DFT results

[DFT-HSE06] cubic PdPt₃Cu₄ (Im-3m) (remark: doubtful: it includes the strain energy of another functional's geometry): E_mix (ref. PdCu and PtCu, both Pm-3m) = -4.807 meV/atom